{"formula": "Nb substituted at the Cu position in non-crystalline Cu₅₀Ta₅₀", "case": "site-averaged", "xc": "r²SCAN", "remark": "a learned potential made the glass", "QB(Nb) [e]": 0.37, "QTAIM atomic volume of Nb [Å3]": 15.4, "Nb magnetic moment [Bohr magnetons]": 0, "nearest-neighbor distance of Nb [angstrom]": 2.50}
{"formula": "TiAlN₂", "sg": "No. 141", "case": "Nb atom occupying an Al lattice site, alloy with an ordered atomic arrangement", "xc": "r²SCAN", "net Bader charge of niobium [e]": 1.73, "local magnetic moment on Nb [Bohr magnetons]": 0, "relaxation volume [Å3]": 4.9, "closest Nb-N contact [angstrom]": 2.12}
{"formula": "an extra Nb atom in hydrogenated amorphous silicon carbonitride (SiCN:H) with 39% H", "case": "charge +1, mean over cells' lowest sites", "xc": "r²SCAN", "remark": "the glass is a bond-switching model", "QB(Nb) [e]": 1.70, "total magnetic moment [Bohr magnetons]": 1.5}
{"formula": "single interstitial Nb atom in a-InGaZnO₄", "case": "charge state q = +5, arithmetic mean over cells", "xc": "r²SCAN", "remark": "a learned potential made the glass", "QTAIM charge of Nb at the start of migration [e]": 2.86, "net magnetic moment (spin) before the hop [Bohr magnetons]": 0.0, "first-neighbor distance of Nb at the starting point of the migration path [angstrom]": 1.84, "host strain energy at the start of the migration path [eV]": 9.82}
{"formula": "single interstitial Nb atom in a-W₃₆Si₁₄N₅₀", "case": "atom relaxed after insertion at the largest voids, unweighted mean over sites", "xc": "r²SCAN", "remark": "a learned potential made the glass", "Bader charge of Nb at the transition state of the easiest hop [e]": 1.76, "volume enclosed by the zero-flux surfaces around Nb at the lowest-barrier hop's saddle point [Å3]": 13.8, "magnetic moment on Nb at the transition state for the lowest-energy-barrier hop [Bohr magnetons]": 0.2, "dNN(Nb) at the saddle point of the lowest-barrier hop [angstrom]": 1.99}
{"formula": "CuAl2", "sg": "I4/mcm", "case": "Nb migration by the vacancy mechanism, on Al's site, paired with a vacancy of Al", "xc": "r²SCAN", "net atomic charge of Nb from Bader analysis, lowest-energy state [e]": 0.59, "Nb magnetic moment in the lowest-energy configuration [Bohr magnetons]": 0, "defect relaxation volume in the ground state [Å3]": -11.0, "minimum Nb-Al distance in the ground state [angstrom]": 2.81, "minimum Nb-Cu distance in the ground state [angstrom]": 3.18}
{"formula": "trimolybdenum silicide (Mo₃Si)", "sg": "No. 223", "case": "Nb atom occupying a Si lattice site", "xc": "r²SCAN", "net Bader charge of niobium [e]": 0.67, "local magnetic moment on Nb [Bohr magnetons]": 0, "relaxation volume [Å3]": 8.2, "closest Nb-Mo contact [angstrom]": 2.79}
{"formula": "HfO₂ (amorphous, 6.7 surface OH per nm²)", "case": "Nb atom (bonded to 5 Cl, and to O of the surface) of intact adsorbed NbCl5, 0.84 nm⁻² coverage", "xc": "r2SCAN on r2SCAN+rVV10 geometries", "remark": "one small patch, and a learned potential made the glass; a bond of the surface opens", "Bader effective charge of niobium in the ground state [e]": 2.50}
{"formula": "low-cristobalite SiO₂ (101) facet carrying trimethylsilyloxy groups at 2.4/nm² and OH at 2.4/nm²", "case": "Nb atom (bonded to 5 Cl, and to O of the surface) of intact adsorbed NbCl5, 0.61 nm⁻² coverage", "xc": "r2SCAN on r2SCAN+rVV10 geometries", "remark": "one of several forms of this termination", "Bader effective charge of niobium in the ground state [e]": 2.42}
{"formula": "ZrSi2", "sg": "Cmcm", "case": "Nb migration by the vacancy mechanism, on Zr's site, paired with a vacancy of Zr, axes c < a < b", "xc": "r²SCAN", "QTAIM (Bader) net atomic charge of Nb at the saddle point [e]": 0.46, "magnetic moment of Nb at the transition state [Bohr magnetons]": 0, "V_rel (saddle point) [Å3]": 16.2, "closest Nb-Si contact in the saddle-point configuration [angstrom]": 2.33, "closest Nb-Zr contact in the saddle-point configuration [angstrom]": 2.98}